Task: estimate the transition-state theory on rev-vdW-DF2//r2SCAN+rVV10 result for the reaction FC6H4NH2* → FC6H4NH2 at a full inhibitor layer of FC6H4NH2 (bound by FC6H4NH2 + OH* → C6H5NF* + H2O; 3.3 per nm²) on amorphous HfO2 with 6.7 OH per nm² (1.19 nm² cell) (remark: r2SCAN+rVV10 missed its lab check on layers' densities and losses; one patch of a glass that a learned potential made).
Answer: Arrhenius activation energy for product desorption into the gas phase at 250 °C 1.00 eV and log10 of the desorption rate constant of the gaseous product in s⁻¹ at 250 °C 8.4

Q: What does transition-state theory on r2SCAN+rVV10 give for the reaction O-H* + MoO2Cl2 → O-MoO2Cl* + HCl at a full inhibitor layer of acetylacetone (enol) (bound by Hacac + OH* → C5H7O2* + H2O; 2.8 per nm²), less one molecule per cell, on w-CoO(0001) with a bridging OH density of 5.7 × 10¹⁴ cm⁻² (Co native oxide model) (1.40 nm² surface unit cell, gas-phase pressure of 10 Pa) (remark: not checked against measurements; other bonds change too; with estimated vibrations)?
A: The Arrhenius activation energy for product desorption into the gas phase at 400 °C is 0.50 eV, the log10(A_des / s⁻¹) for the gaseous product at 400 °C is 16.3 and the log10 of the desorption rate constant of the gaseous product in s⁻¹ at 400 °C is 12.5.

Task: estimate the transition-state theory on optB88-vdW//r2SCAN+rVV10 result for the reaction Mo(CO)3(cht·H)* + H2 → MoH(CO)3* + cht·H2 on methylated amorphous SiO2 (a model of SiOCH), with 2.8 Si-CH3 and 1.4 OH per nm², carrying the product of O-H* + Mo(cht)(CO)3 → O-Mo(CO)3(cht·H)* (1.45 nm² surface unit cell, gas-phase pressure of 10 Pa) (remark: not checked against measurements; one patch of a glass that a learned potential made; the precursor's own reaction is doubtful; the slab may have a lower form; with estimated vibrations).
Answer: Arrhenius activation energy for product desorption into the gas phase at 250 °C 1.00 eV and log10 of the desorption rate constant of the gaseous product in s⁻¹ at 250 °C 9.9

Task: estimate the transition-state theory on optB88-vdW//r2SCAN+rVV10 result for the reaction [C2H3O2]* + MoCp2H2 → H* + [C2H3O2]MoH(C5H5)2 (MoCp2H2 = bis(cyclopentadienyl)dihydridomolybdenum) at a full inhibitor layer of acetic acid (bound by AcOH + NH2* → C2H3O2* + NH3; 4.3 per nm²), less one molecule per cell, on non-crystalline Si3N4 with 4.3 surface NH2 and 4.3 surface NH per square nanometer (1.16 nm² surface unit cell, gas-phase pressure of 10 Pa) (remark: not checked against measurements; its edge-sharing tetrahedra may be unusually reactive; one patch of a glass that a learned potential made; the slab has a lower form; with estimated vibrations).
Answer: Arrhenius activation energy for product desorption into the gas phase at 250 °C 1.28 eV and log10 of the desorption rate constant of the gaseous product in s⁻¹ at 250 °C 7.3

Q: What does transition-state theory on optB88-vdW//r2SCAN+rVV10 give for the reaction Ru(EtCp)2 → C14H17Ru* + H* (by C-H scission, and then H2O leaves to the gas; Ru(EtCp)2 = bis(ethylcyclopentadienyl)ruthenium) at a full inhibitor layer of 3-hexyne (bound by hexyne + H* → C6H11*; 2.7 per nm²), less one molecule per cell, on amorphous MoO3 with 4.1 OH/nm² (model of the native oxide on Mo) (1.46 nm² surface unit cell, gas-phase pressure of 10 Pa) (remark: not checked against measurements; one patch of a glass that a learned potential made; with estimated vibrations)?
A: The Arrhenius activation energy for product desorption into the gas phase at 250 °C is 0.79 eV and the log10 of the desorption rate constant of the gaseous product in s⁻¹ at 250 °C is 5.1.

Task: estimate the transition-state theory on r2SCAN+rVV10 result for the reaction [C4H9S]* + HfCl4 → Cl* + [C4H9S]HfCl3 at a full inhibitor layer of butanethiol (bound by BuSH + NH2* → C4H9S* + NH3; 3.4 per nm²), less one molecule per cell, on Si(100)-(2×1), with one NH2 and one H on each dimer, and every NH2 on the same side of the row (1.18 nm² cell, gas at 10 Pa) (remark: not checked against measurements; the separated products may be too high; with estimated vibrations).
Answer: Arrhenius activation energy for product desorption into the gas phase at 250 °C 1.32 eV, log10(A_des / s⁻¹) for the gaseous product at 250 °C 20.6 and log10 of the desorption rate constant of the gaseous product in s⁻¹ at 250 °C 8.0

Q: What does transition-state theory on rev-vdW-DF2//r2SCAN+rVV10 give for the reaction O-H* + HfCl4 → O-HfCl3* + HCl at a full inhibitor layer of 3-hexyne (bound by hexyne + H* → C6H11*; 3.1 per nm²), less one molecule per cell, on O-covered TiN(111) (1 ML O in the sites the next N layer would occupy), 1/3 of the O carrying H (1.62 nm² surface unit cell, gas-phase pressure of 10 Pa) (remark: not checked against measurements; with estimated vibrations)?
A: The Arrhenius activation energy for product desorption into the gas phase at 250 °C is 0.27 eV and the log10 of the desorption rate constant of the gaseous product in s⁻¹ at 250 °C is 11.8.

Task: estimate the transition-state theory on optB88-vdW//r2SCAN+rVV10 result for the reaction Mo(CO)2(NO)* + H2 → Mo(CO)(NO)(H2)* + CO on amorphous WO3 with 4.1 OH per nm² (a model of tungsten's native oxide), carrying the product of O-H* + Mo(MeCp)(CO)2(NO) → O-Mo(CO)2(NO)* + MeCpH (1.46 nm² cell, gas at 10 Pa) (remark: not checked against measurements; one patch of a glass that a learned potential made; the precursor's own reaction is doubtful).
Answer: Arrhenius activation energy for product desorption into the gas phase at 250 °C 0.13 eV and log10 of the desorption rate constant of the gaseous product in s⁻¹ at 250 °C 12.6

Q: What does transition-state theory on r2SCAN+rVV10 give for the reaction [C2H5S2]* + MoCl5 → Cl* + [C2H5S2]MoCl4 at a full inhibitor layer of 1,2-ethanedithiol (bound by ethanedithiol + OH* → C2H5S2* + H2O; 2.7 per nm²) on amorphous Al2O3 with 7.2 OH per nm² (1.11 nm² cell, gas at 10 Pa) (remark: not checked against measurements; one patch of a glass that a learned potential made; the separated products may be too high; the slab has a lower form; with estimated vibrations)?
A: The Arrhenius activation energy for product desorption into the gas phase at 400 °C is 1.04 eV, the log10(A_des / s⁻¹) for the gaseous product at 400 °C is 19.9 and the log10 of the desorption rate constant of the gaseous product in s⁻¹ at 400 °C is 12.1.